compound & symmetry & theory & remark & magnetic moment per atom [Bohr magnetons per atom] \\
\hline
Ba3In2O5Cl2 & I4/mmm & r2SCAN & - & 0.00 \\
PbSiTe$_3$ & P-31m & r2SCAN+rVV10 & - & 0.00 \\
Eu$_3$InO & Pm-3m & r2SCAN & the magnetic order is undecided & 0.00 \\
Ti$_4$C$_3$Bi & R-3m & r2SCAN & the magnetic order is undecided & 0.00 \\
Bi$_2$O$_5$ & C2/c & r2SCAN & - & 0.00 \\
TaNiTe$_2$ & Pmna & r2SCAN+rVV10 & - & 0.00 \\
Sr2ScF7 & P21/c & r2SCAN & - & 0.00 \\
Pr$_2$CuFeO$_6$ & P2$_1$/c & r2SCAN+U & 4f moments left out & 0.30 \\